Relaxed structures from a DFT study of these cases:
- (cyclopentadienyl)tris(dimethylamido)hafnium adsorbed on hydroxylated hexagonal La2O3(0001), with 10.0 OH per nm²
- the reaction O-H* + HfCp(NMe2)3 → O-Hf(C5H5)(NMe2)2* + HNMe2 (HfCp(NMe2)3 = (cyclopentadienyl)tris(dimethylamido)hafnium) on hydroxylated hexagonal La2O3(0001), with 10.0 OH per nm²
- the reaction O-H* + HfCp(NMe2)3 → O-Hf(NMe2)3* + CpH (HfCp(NMe2)3 = (cyclopentadienyl)tris(dimethylamido)hafnium) on hydroxylated hexagonal La2O3(0001), with 10.0 OH per nm²
- the reaction HfCp(NMe2)3 → Hf(C5H5)(NMe2)2* + NMe2* (HfCp(NMe2)3 = (cyclopentadienyl)tris(dimethylamido)hafnium) on hydroxylated hexagonal La2O3(0001), with 10.0 OH per nm²

They can include metastable forms and reference structures, such as a clean host or a free molecule. Learned potentials proposed many of the starting structures, and made any amorphous part.

A slab (C11H35HfLa36N3O60), relaxed in r2SCAN+rVV10 with the first 45 atoms held:
146
Lattice="11.7859 0 0 -5.893 10.2069 0 0 0 35" pbc="T T F"
O 1.963 1.134 6
O 5.892 1.134 6
O 9.82 1.134 6
O -0.001 4.536 6
O 3.927 4.536 6
O 7.856 4.536 6
O -1.966 7.938 6
O 1.963 7.938 6
O 5.892 7.938 6
La -0.001 2.267 6.603
La 3.928 2.267 6.603
La 7.856 2.267 6.603
La -1.965 5.67 6.603
La 1.963 5.67 6.603
La 5.892 5.67 6.603
La -3.93 9.072 6.603
La -0.001 9.072 6.603
La 3.928 9.072 6.603
O 3.926 0 8.106
O 7.855 0 8.106
O 11.784 0 8.106
O 1.962 3.402 8.106
O 5.891 3.402 8.106
O 9.82 3.402 8.106
O -0.002 6.805 8.106
O 3.926 6.805 8.106
O 7.855 6.805 8.106
La 1.96 1.131 9.585
La 5.888 1.131 9.585
La 9.817 1.131 9.585
La -0.005 4.533 9.585
La 3.924 4.533 9.585
La 7.853 4.533 9.585
La -1.969 7.936 9.585
La 1.96 7.936 9.585
La 5.888 7.936 9.585
O -0.004 2.265 10.241
O 3.924 2.265 10.241
O 7.853 2.265 10.241
O -1.968 5.668 10.241
O 1.96 5.668 10.241
O 5.889 5.668 10.241
O -3.933 9.07 10.241
O -0.004 9.07 10.241
O 3.924 9.07 10.241
O 5.88 1.046 12.013
O 1.895 1.16 12.033
O 5.883 7.932 11.954
O 9.882 1.167 12.052
O 3.977 4.569 12.097
O 7.778 4.566 12.073
O -1.907 7.886 12.132
O 1.937 7.916 12.127
O -0.001 4.568 12.269
La 3.905 2.219 12.67
La 7.852 2.223 12.682
La -2.073 5.63 12.749
La 5.885 5.78 12.734
La -3.967 9.075 12.738
La 0.002 9.077 12.678
La 0.001 2.248 12.78
La 2.054 5.656 12.752
La 3.99 9.096 12.754
O 5.848 2.785 14.207
O 6.013 9.85 14.213
O 2.459 3.214 14.302
O 9.202 3.268 14.331
O -4.051 7.153 14.293
O 4.062 7.217 14.281
O 3.655 0.162 14.389
O 8.09 0.281 14.431
H 5.88 3.66 14.679
O -1.68 5.862 15.109
O 1.739 5.854 15.142
O 0.048 8.702 15.056
O -0.075 2.329 15.3
O 5.869 5.174 15.256
La 5.906 0.816 15.748
La 1.954 1.297 15.684
La 5.89 7.802 15.72
La 9.665 1.418 15.83
La 3.682 4.605 15.838
La 8.074 4.686 15.849
La -2.019 8.005 15.909
La 2.075 7.99 16
La 0.007 4.604 16.081
O 4.145 9.339 16.614
O 4.147 2.272 16.651
O 7.49 2.407 16.739
O -4.151 9.407 16.874
O -1.854 3.655 17.343
O 3.867 6.549 17.265
O -3.848 6.67 17.307
O 0.037 6.848 17.272
O 1.839 3.531 17.362
O -1.197 9.69 17.513
H 3.992 2.305 17.6
H 4.002 9.364 17.588
H 7.541 2.182 17.696
H -4.092 8.93 17.708
O 1.576 9.822 17.846
H 0.634 9.616 17.999
H -1.921 10.136 17.961
H -0.264 0.595 18.159
H 3.979 6.727 18.201
H -0.075 6.995 18.214
H 1.846 3.521 18.323
H 9.627 3.636 18.253
H 7.958 6.55 18.261
H 5.695 8.402 18.69
H 5.629 2.868 18.759
H 10.236 1.61 18.856
C 10.895 0.757 19.054
H 5.446 1.143 19.134
H 7.721 3.962 19.108
H 1.793 7.118 19.371
N 4.235 9.771 19.382
C 5.887 2.079 19.486
H -0.41 8.667 19.469
N 7.326 1.956 19.635
C 5.125 8.655 19.601
H -0.22 1.067 19.869
H 4.573 7.766 19.908
Hf 8.182 0.037 20.023
C 7.863 3.26 19.954
H 8.925 3.193 20.201
C 1.518 7.785 20.178
C 0.357 8.589 20.228
H 5.4 2.354 20.438
H 5.875 8.862 20.382
H 7.361 3.73 20.814
C 2.264 8.026 21.356
C 0.401 9.343 21.427
N 9.113 1.071 21.624
H 3.204 7.569 21.628
H 10.957 0.059 21.653
H -0.338 10.059 21.756
C 1.574 8.98 22.127
H 7.325 2.047 22.175
C 10.307 0.636 22.307
C 8.319 1.827 22.569
H 10.888 1.489 22.696
H 8.794 2.784 22.841
H 1.898 9.38 23.075
H 10.078 0 23.185
H 8.179 1.278 23.518

A slab (C11H35HfLa36N3O60), relaxed in r2SCAN+rVV10 with the first 45 atoms held:
146
Lattice="11.7859 0 0 -5.893 10.2069 0 0 0 35" pbc="T T F"
O 1.963 1.134 6
O 5.892 1.134 6
O 9.82 1.134 6
O -0.001 4.536 6
O 3.927 4.536 6
O 7.856 4.536 6
O -1.966 7.938 6
O 1.963 7.938 6
O 5.892 7.938 6
La -0.001 2.267 6.603
La 3.928 2.267 6.603
La 7.856 2.267 6.603
La -1.965 5.67 6.603
La 1.963 5.67 6.603
La 5.892 5.67 6.603
La -3.93 9.072 6.603
La -0.001 9.072 6.603
La 3.928 9.072 6.603
O 3.926 0 8.106
O 7.855 0 8.106
O 11.784 0 8.106
O 1.962 3.402 8.106
O 5.891 3.402 8.106
O 9.82 3.402 8.106
O -0.002 6.805 8.106
O 3.926 6.805 8.106
O 7.855 6.805 8.106
La 1.96 1.131 9.585
La 5.888 1.131 9.585
La 9.817 1.131 9.585
La -0.005 4.533 9.585
La 3.924 4.533 9.585
La 7.853 4.533 9.585
La -1.969 7.936 9.585
La 1.96 7.936 9.585
La 5.888 7.936 9.585
O -0.004 2.265 10.241
O 3.924 2.265 10.241
O 7.853 2.265 10.241
O -1.968 5.668 10.241
O 1.96 5.668 10.241
O 5.889 5.668 10.241
O -3.933 9.07 10.241
O -0.004 9.07 10.241
O 3.924 9.07 10.241
O 5.883 1.049 12.008
O 9.885 1.185 12.038
O 5.891 7.933 11.957
O 1.894 1.163 12.051
O 3.976 4.565 12.093
O 7.781 4.571 12.084
O -1.924 7.883 12.124
O 1.929 7.898 12.134
O 0.004 4.564 12.27
La 3.917 2.215 12.683
La 7.85 2.222 12.683
La 5.884 5.783 12.736
La -3.969 9.077 12.747
La -0.006 9.074 12.658
La 3.983 9.112 12.733
La -0.008 2.246 12.792
La -2.066 5.632 12.755
La 2.059 5.641 12.764
O 5.867 2.764 14.222
O 5.977 9.863 14.224
O 9.188 3.254 14.339
O -4.057 7.132 14.295
O 4.039 7.275 14.277
O 3.647 0.155 14.418
O 8.15 0.222 14.397
O 2.552 3.191 14.364
H 5.867 3.643 14.683
O 0.031 8.661 14.991
O -1.681 5.843 15.135
O 1.756 5.786 15.167
O -0.073 2.361 15.315
O 5.833 5.176 15.252
La 1.961 1.312 15.718
La 5.879 7.833 15.715
La 5.895 0.768 15.777
La 9.662 1.403 15.824
La 8.057 4.708 15.821
La 3.69 4.571 15.933
La -2.003 8.003 15.928
La 2.1 7.996 15.859
La -0.002 4.624 16.171
O 7.443 2.464 16.723
O 4.165 2.222 16.78
O -4.101 9.354 16.815
O 4.342 9.451 16.844
O 3.909 6.667 17.217
O 7.908 6.651 17.329
O 0.075 6.867 17.288
O 1.821 3.518 17.384
O -1.894 3.616 17.396
O 1.685 9.878 17.411
H 7.557 2.185 17.639
H -4.093 8.852 17.637
H 3.72 9.467 17.587
O -1.124 9.631 17.565
H 4.07 2.315 17.738
H 4.05 7.142 18.039
H 0.954 9.703 18.021
H -1.825 10.126 17.997
H 5.785 3.846 18.117
H -0.014 7.341 18.12
H 1.875 3.214 18.302
H 9.605 3.546 18.31
H 7.945 6.514 18.28
H 1.998 0.622 18.705
H 4.788 5.122 18.842
H -0.096 1.948 18.948
H 2.657 5.947 18.999
H 5.846 1.604 19.133
C 5.435 4.276 19.07
H 6.335 4.668 19.577
C 2.212 0.84 19.763
H 3.298 0.844 19.895
N 4.762 3.28 19.882
H 0.361 4.969 19.86
C 0.181 2.042 20.01
C 2.43 5.727 20.033
C 5.657 2.143 20.074
N 1.616 2.097 20.187
H -4.075 10.198 20.344
H -0.298 2.937 20.405
H -0.245 1.172 20.533
H 6.635 2.475 20.461
C 1.207 5.197 20.491
H 5.246 1.43 20.789
Hf 2.989 3.409 20.953
H 4.3 6.254 21.132
C 3.286 5.88 21.152
C 1.298 5.014 21.891
C 2.584 5.443 22.304
H 0.533 4.603 22.535
N 3.529 2.351 22.608
H 1.918 1.023 22.735
H 5.248 3.547 22.807
C 2.792 1.327 23.312
H 2.964 5.426 23.314
C 4.694 2.777 23.355
H 3.414 0.437 23.488
H 5.387 1.94 23.529
H 2.444 1.674 24.298
H 4.429 3.191 24.34

A slab (C11H35HfLa36N3O60), relaxed in r2SCAN+rVV10 with the first 45 atoms held:
146
Lattice="11.7859 0 0 -5.893 10.2069 0 0 0 35" pbc="T T F"
O 1.963 1.134 6
O 5.892 1.134 6
O 9.82 1.134 6
O -0.001 4.536 6
O 3.927 4.536 6
O 7.856 4.536 6
O -1.966 7.938 6
O 1.963 7.938 6
O 5.892 7.938 6
La -0.001 2.267 6.603
La 3.928 2.267 6.603
La 7.856 2.267 6.603
La -1.965 5.67 6.603
La 1.963 5.67 6.603
La 5.892 5.67 6.603
La -3.93 9.072 6.603
La -0.001 9.072 6.603
La 3.928 9.072 6.603
O 3.926 0 8.106
O 7.855 0 8.106
O 11.784 0 8.106
O 1.962 3.402 8.106
O 5.891 3.402 8.106
O 9.82 3.402 8.106
O -0.002 6.805 8.106
O 3.926 6.805 8.106
O 7.855 6.805 8.106
La 1.96 1.131 9.585
La 5.888 1.131 9.585
La 9.817 1.131 9.585
La -0.005 4.533 9.585
La 3.924 4.533 9.585
La 7.853 4.533 9.585
La -1.969 7.936 9.585
La 1.96 7.936 9.585
La 5.888 7.936 9.585
O -0.004 2.265 10.241
O 3.924 2.265 10.241
O 7.853 2.265 10.241
O -1.968 5.668 10.241
O 1.96 5.668 10.241
O 5.889 5.668 10.241
O -3.933 9.07 10.241
O -0.004 9.07 10.241
O 3.924 9.07 10.241
O 5.879 1.048 12.012
O 1.889 1.157 12.043
O 9.892 1.179 12.043
O 5.886 7.934 11.963
O 3.973 4.567 12.106
O 7.78 4.579 12.087
O -1.92 7.883 12.119
O 1.94 7.904 12.135
O 0.003 4.558 12.242
La 3.904 2.212 12.682
La 7.854 2.224 12.68
La -2.053 5.629 12.74
La 5.882 5.783 12.738
La -3.968 9.076 12.749
La -0.001 9.072 12.655
La 3.99 9.114 12.748
La -0.002 2.25 12.805
La 2.042 5.642 12.751
O 5.856 2.782 14.202
O 6.013 9.871 14.243
O 2.494 3.168 14.336
O 9.219 3.273 14.304
O -4.053 7.134 14.31
O 4.05 7.283 14.317
O 3.623 0.134 14.428
O 8.144 0.253 14.398
H 5.874 3.645 14.69
O 0.029 8.68 14.988
O 1.725 5.797 15.129
O -1.65 5.877 15.118
O 5.834 5.186 15.261
O -0.086 2.368 15.357
La 1.932 1.288 15.728
La 5.895 0.778 15.759
La 9.638 1.44 15.842
La 8.08 4.76 15.768
La 5.885 7.829 15.755
La 3.671 4.578 15.87
La -2.002 8.028 15.916
La 2.098 8.001 15.876
La -0.005 4.638 16.191
O 4.157 2.244 16.725
O 7.422 2.507 16.671
O 4.322 9.466 16.79
O -4.087 9.395 16.908
O 3.849 6.628 17.227
O 7.858 6.679 17.308
O 0.104 6.9 17.274
O 1.834 3.56 17.42
O -1.944 3.7 17.37
O 1.608 9.875 17.405
H 7.571 2.33 17.606
H 3.839 9.368 17.62
O -1.145 9.656 17.586
H 4.111 2.264 17.686
H -4.075 8.801 17.668
H 6.133 4.074 17.954
H 0.837 9.69 17.964
H -1.913 10.071 17.991
H 0.012 7.392 18.095
H 7.903 6.438 18.244
H 3.718 6.622 18.178
H 9.486 3.607 18.267
H 2.046 3.471 18.352
H 9.752 1.42 19
C 5.855 4.096 18.999
H -1.987 7.346 19.143
H 8.003 1.332 19.242
H -1.535 5.659 19.365
H 5.54 6.255 19.394
H 5.918 1.934 19.549
C 8.941 1.596 19.726
C 5.742 2.961 19.84
C 5.525 5.239 19.76
C -1.96 6.526 19.873
H -4.122 8.142 19.923
H -0.725 3.22 20.034
N 8.964 2.959 20.212
N -3.292 6.243 20.386
H 9.102 0.878 20.545
H -1.275 6.835 20.678
C -1.512 3.24 20.802
Hf 7.665 4.425 20.824
C -3.948 7.476 20.783
C 5.341 3.403 21.119
C 5.211 4.814 21.074
H -1.486 4.226 21.274
H 6.873 7.282 21.259
H -3.336 8.037 21.504
H -1.26 2.501 21.576
H 4.926 5.448 21.902
H 5.176 2.782 21.986
N 7.964 4.362 22.845
H 7.601 2.289 22.875
H -3.351 6.374 23.198
C 7.73 3.129 23.565
C 8.219 5.458 23.749
H 8.579 2.883 24.22
H 6.833 3.18 24.204
H -2.703 5.247 24.398
H 7.363 5.656 24.415

A slab (C11H35HfLa36N3O60), relaxed in r2SCAN+rVV10 with the first 45 atoms held:
146
Lattice="11.7859 0 0 -5.893 10.2069 0 0 0 35" pbc="T T F"
O 1.963 1.134 6
O 5.892 1.134 6
O 9.82 1.134 6
O -0.001 4.536 6
O 3.927 4.536 6
O 7.856 4.536 6
O -1.966 7.938 6
O 1.963 7.938 6
O 5.892 7.938 6
La -0.001 2.267 6.603
La 3.928 2.267 6.603
La 7.856 2.267 6.603
La -1.965 5.67 6.603
La 1.963 5.67 6.603
La 5.892 5.67 6.603
La -3.93 9.072 6.603
La -0.001 9.072 6.603
La 3.928 9.072 6.603
O 3.926 0 8.106
O 7.855 0 8.106
O 11.784 0 8.106
O 1.962 3.402 8.106
O 5.891 3.402 8.106
O 9.82 3.402 8.106
O -0.002 6.805 8.106
O 3.926 6.805 8.106
O 7.855 6.805 8.106
La 1.96 1.131 9.585
La 5.888 1.131 9.585
La 9.817 1.131 9.585
La -0.005 4.533 9.585
La 3.924 4.533 9.585
La 7.853 4.533 9.585
La -1.969 7.936 9.585
La 1.96 7.936 9.585
La 5.888 7.936 9.585
O -0.004 2.265 10.241
O 3.924 2.265 10.241
O 7.853 2.265 10.241
O -1.968 5.668 10.241
O 1.96 5.668 10.241
O 5.889 5.668 10.241
O -3.933 9.07 10.241
O -0.004 9.07 10.241
O 3.924 9.07 10.241
O 5.877 1.059 12.008
O 1.882 1.159 12.037
O 9.894 1.191 12.032
O 5.888 7.938 11.958
O 3.966 4.57 12.11
O 7.784 4.565 12.098
O -1.902 7.862 12.108
O 1.939 7.915 12.14
O -0.003 4.547 12.225
La 3.895 2.217 12.675
La 7.854 2.207 12.7
La -2.053 5.622 12.75
La 5.881 5.783 12.728
La -3.945 9.051 12.708
La -0.008 9.087 12.665
La 3.99 9.125 12.744
La -0.009 2.255 12.798
La 2.033 5.646 12.755
O 5.814 2.774 14.24
O -5.694 9.946 14.194
O 3.646 0.088 14.336
O 2.435 3.159 14.316
O -4.015 7.092 14.287
O 4.065 7.285 14.268
O 8.172 0.26 14.402
O 9.203 3.222 14.352
H 5.871 3.657 14.689
O 0.048 8.726 14.998
O -1.594 5.82 15.135
O 1.723 5.808 15.135
O 5.836 5.192 15.239
La 1.829 1.12 15.553
O -0.09 2.402 15.569
La 5.836 0.796 15.802
La 3.673 4.557 15.849
La 8.08 4.737 15.784
La 5.895 7.743 15.754
La 9.577 1.452 15.949
La -1.975 7.992 15.91
La 2.128 8.026 15.864
La 0.04 4.681 16.286
O 3.863 2.175 16.739
O 7.304 2.572 16.748
O 4.439 9.473 16.714
O -4.077 9.3 16.817
O 3.88 6.688 17.1
O 7.929 6.626 17.312
O 0.05 6.97 17.26
O 1.743 9.996 17.332
O -1.977 3.722 17.431
H 4.057 9.282 17.579
O -1.095 9.642 17.557
H 3.789 2.022 17.689
H 7.421 2.371 17.683
H -4.08 8.88 17.683
O 2.131 4.267 17.874
H 2.132 3.296 17.993
H 3.809 6.348 18.014
H -0.079 7.551 18.018
H 1.102 9.862 18.042
H 5.691 4.967 18.051
H -1.771 10.016 18.128
H 9.508 3.751 18.343
H 7.944 6.506 18.266
H 0.503 1.214 18.41
H 4.877 3.528 18.702
H 0.018 2.835 18.938
H 2.579 0.326 19.034
C 5.295 4.504 18.975
C 0.574 1.944 19.241
H -0.286 5.416 19.234
H 5.485 7.057 19.228
N 1.947 2.255 19.595
H 6.167 4.298 19.62
N 4.309 5.348 19.621
H 1.609 7.263 19.569
C 2.632 1.017 19.895
H 3.678 1.199 20.148
H 0.022 1.483 20.082
Hf 2.57 4.276 20.135
C 0.351 5.508 20.1
C 4.929 6.583 20.054
C 1.338 6.5 20.285
H 4.182 7.299 20.394
H 2.179 0.467 20.737
H 5.65 6.43 20.874
C 0.354 4.669 21.241
H -0.28 3.808 21.402
C 1.937 6.287 21.549
N 3.664 3.33 21.644
H 5.448 4.442 21.601
H 2.736 6.864 21.988
C 1.329 5.161 22.14
H 2.007 2.154 22.21
C 4.904 3.759 22.248
H 5.563 2.904 22.47
C 3.004 2.425 22.563
H 3.574 1.494 22.709
H 1.581 4.735 23.098
H 4.736 4.276 23.21
H 2.892 2.88 23.563

A slab (C11H35HfLa36N3O60), relaxed in r2SCAN+rVV10 with the first 45 atoms held:
146
Lattice="11.7859 0 0 -5.893 10.2069 0 0 0 35" pbc="T T F"
O 1.963 1.134 6
O 5.892 1.134 6
O 9.82 1.134 6
O -0.001 4.536 6
O 3.927 4.536 6
O 7.856 4.536 6
O -1.966 7.938 6
O 1.963 7.938 6
O 5.892 7.938 6
La -0.001 2.267 6.603
La 3.928 2.267 6.603
La 7.856 2.267 6.603
La -1.965 5.67 6.603
La 1.963 5.67 6.603
La 5.892 5.67 6.603
La -3.93 9.072 6.603
La -0.001 9.072 6.603
La 3.928 9.072 6.603
O 3.926 0 8.106
O 7.855 0 8.106
O 11.784 0 8.106
O 1.962 3.402 8.106
O 5.891 3.402 8.106
O 9.82 3.402 8.106
O -0.002 6.805 8.106
O 3.926 6.805 8.106
O 7.855 6.805 8.106
La 1.96 1.131 9.585
La 5.888 1.131 9.585
La 9.817 1.131 9.585
La -0.005 4.533 9.585
La 3.924 4.533 9.585
La 7.853 4.533 9.585
La -1.969 7.936 9.585
La 1.96 7.936 9.585
La 5.888 7.936 9.585
O -0.004 2.265 10.241
O 3.924 2.265 10.241
O 7.853 2.265 10.241
O -1.968 5.668 10.241
O 1.96 5.668 10.241
O 5.889 5.668 10.241
O -3.933 9.07 10.241
O -0.004 9.07 10.241
O 3.924 9.07 10.241
O 5.877 1.055 12.013
O 1.892 1.159 12.036
O 9.887 1.181 12.047
O 5.886 7.928 11.959
O 3.971 4.564 12.106
O 7.781 4.57 12.078
O -1.91 7.881 12.12
O 1.941 7.912 12.131
O -0.001 4.556 12.26
La 3.901 2.214 12.68
La 7.851 2.223 12.693
La -2.064 5.631 12.747
La 5.883 5.774 12.728
La -3.962 9.075 12.735
La 0.002 9.079 12.658
La 3.993 9.113 12.747
La 0.001 2.242 12.803
La 2.044 5.65 12.75
O 5.837 2.788 14.215
O 6.028 9.863 14.209
O 2.462 3.17 14.329
O -4.029 7.135 14.3
O 4.053 7.25 14.287
O 3.621 0.133 14.416
O 8.136 0.275 14.419
O 9.176 3.271 14.355
H 5.887 3.655 14.691
O 0.039 8.689 14.992
O 1.743 5.807 15.134
O -1.646 5.869 15.111
O 5.855 5.199 15.256
O -0.105 2.339 15.359
La 1.923 1.273 15.708
La 5.896 7.8 15.703
La 5.884 0.793 15.784
La 8.079 4.749 15.83
La 9.616 1.449 15.882
La 3.682 4.584 15.853
La -1.996 8.027 15.889
La 2.092 8.003 15.902
La 0.007 4.629 16.15
O 4.141 2.257 16.712
O 7.406 2.516 16.74
O 4.264 9.384 16.672
O -4.178 9.397 16.901
O 3.899 6.61 17.252
O -3.829 6.725 17.333
O 0.107 6.882 17.274
O 1.877 3.57 17.416
O -1.936 3.746 17.375
O 1.564 9.875 17.423
H 3.909 2.312 17.643
H -4.082 8.728 17.592
H 4.036 9.163 17.58
O -1.197 9.651 17.565
H 7.507 2.336 17.681
H 0.787 9.69 17.973
H -1.941 10.07 18.006
H -0.023 7.311 18.125
H 3.888 6.618 18.213
H -0.118 0.381 18.291
H -2.029 3.52 18.305
H -3.711 6.513 18.264
H 1.761 3.581 18.369
H 8.972 0.523 18.69
C 11.155 1 19.018
C 9.752 1.061 19.23
H 6.12 7.081 19.397
H 2.837 8.613 19.43
H -3.896 8.865 19.583
C -0.013 1.844 19.969
H 1.051 1.999 20.081
C 9.515 1.961 20.305
H 1.338 8.812 20.327
C 2.36 8.408 20.391
H 2.271 7.314 20.492
C 5.902 7.286 20.459
C -4.228 8.999 20.623
H 8.545 2.21 20.713
H 4.857 7.034 20.65
C -1.023 2.44 20.76
N 6.16 8.668 20.804
H -4.027 10.037 20.902
H 6.527 6.603 21.055
H -3.585 8.365 21.253
Hf 4.787 10.098 21.269
N 3.105 8.976 21.497
H -0.863 3.127 21.578
C 2.448 8.675 22.755
H 1.425 9.081 22.784
H 2.366 7.589 22.908
N 11.134 0.368 23.197
H 9.586 1.787 23.356
H -4.946 9.239 23.43
H 3.01 9.093 23.591
C 10.428 1.394 23.933
C -5.467 10.018 23.987
H -0.705 2.241 24.198
H 1.159 0.581 24.276
H 10.018 0.996 24.874
H 5.94 9.571 24.919

A slab (C11H35HfLa36N3O60), relaxed in r2SCAN+rVV10 with the first 45 atoms held:
146
Lattice="11.7859 0 0 -5.893 10.2069 0 0 0 35" pbc="T T F"
O 1.963 1.134 6
O 5.892 1.134 6
O 9.82 1.134 6
O -0.001 4.536 6
O 3.927 4.536 6
O 7.856 4.536 6
O -1.966 7.938 6
O 1.963 7.938 6
O 5.892 7.938 6
La -0.001 2.267 6.603
La 3.928 2.267 6.603
La 7.856 2.267 6.603
La -1.965 5.67 6.603
La 1.963 5.67 6.603
La 5.892 5.67 6.603
La -3.93 9.072 6.603
La -0.001 9.072 6.603
La 3.928 9.072 6.603
O 3.926 0 8.106
O 7.855 0 8.106
O 11.784 0 8.106
O 1.962 3.402 8.106
O 5.891 3.402 8.106
O 9.82 3.402 8.106
O -0.002 6.805 8.106
O 3.926 6.805 8.106
O 7.855 6.805 8.106
La 1.96 1.131 9.585
La 5.888 1.131 9.585
La 9.817 1.131 9.585
La -0.005 4.533 9.585
La 3.924 4.533 9.585
La 7.853 4.533 9.585
La -1.969 7.936 9.585
La 1.96 7.936 9.585
La 5.888 7.936 9.585
O -0.004 2.265 10.241
O 3.924 2.265 10.241
O 7.853 2.265 10.241
O -1.968 5.668 10.241
O 1.96 5.668 10.241
O 5.889 5.668 10.241
O -3.933 9.07 10.241
O -0.004 9.07 10.241
O 3.924 9.07 10.241
O 5.884 1.049 12.012
O 1.888 1.154 12.034
O 9.892 1.179 12.047
O 5.885 7.933 11.964
O 3.973 4.574 12.115
O 7.781 4.574 12.081
O -1.917 7.883 12.126
O 1.943 7.905 12.127
O -0.007 4.556 12.235
La 3.903 2.21 12.675
La 7.856 2.224 12.685
La -2.06 5.629 12.747
La 2.028 5.642 12.739
La 5.889 5.782 12.737
La -3.968 9.077 12.748
La 0.003 9.074 12.656
La 0.005 2.25 12.806
La 3.989 9.113 12.75
O 5.841 2.788 14.199
O 6.011 9.87 14.239
O 2.446 3.181 14.286
O 9.19 3.266 14.338
O -4.045 7.149 14.313
O 4.049 7.267 14.327
O 3.63 0.157 14.414
O 8.154 0.24 14.403
H 5.89 3.646 14.691
O 0.05 8.686 14.989
O 1.704 5.824 15.127
O -1.655 5.857 15.112
O 5.868 5.193 15.259
O -0.092 2.364 15.367
La 1.937 1.309 15.717
La 5.895 0.784 15.761
La 3.667 4.611 15.793
La 8.081 4.741 15.816
La 5.894 7.83 15.752
La 9.634 1.423 15.86
La -1.996 8.023 15.897
La 2.102 8.004 15.897
La -0.003 4.637 16.196
O 4.169 2.298 16.689
O 7.431 2.488 16.685
O 4.321 9.443 16.792
O -4.092 9.415 16.902
O 3.914 6.595 17.221
O -3.813 6.711 17.321
O 0.001 6.907 17.271
O -1.923 3.649 17.416
O 1.867 3.626 17.382
O 1.634 9.884 17.424
H 4.028 2.291 17.64
H 7.519 2.316 17.629
H 3.843 9.359 17.626
O -1.162 9.696 17.558
H -4.061 8.835 17.671
H 5.667 4.148 17.935
H -1.98 10.063 17.906
H 0.886 9.738 18.02
H -0.108 7.403 18.088
H -3.688 6.461 18.241
H 3.89 6.5 18.182
H 2.233 3.513 18.271
H 9.59 3.613 18.336
C 5.923 4.162 18.985
H 2.192 1.312 19.055
H 2.016 7.367 19.078
H 1.554 5.687 19.301
H 6.211 6.323 19.395
H 3.922 1.304 19.468
H 5.902 1.997 19.516
C 2.929 1.562 19.836
C 6.054 3.024 19.818
C 6.239 5.305 19.754
C 1.965 6.556 19.816
H 4.145 8.155 19.88
H 0.748 3.152 19.99
N 2.85 2.954 20.223
N 3.28 6.278 20.37
H 1.256 6.875 20.596
H 2.715 0.898 20.687
C 1.521 3.236 20.767
Hf 4.112 4.466 20.813
C 3.939 7.515 20.753
C 6.446 3.462 21.101
C 6.557 4.875 21.066
H 1.464 4.251 21.174
H 4.887 7.324 21.264
H 3.313 8.1 21.442
H 1.272 2.545 21.584
H 6.835 5.506 21.897
H 6.621 2.835 21.962
N 3.808 4.412 22.833
H 4.201 2.346 22.875
H 3.309 6.419 23.173
C 4.058 3.187 23.561
C 3.541 5.511 23.731
H 3.21 2.932 24.214
H 4.952 3.253 24.202
H 2.683 5.292 24.385
H 4.397 5.728 24.391
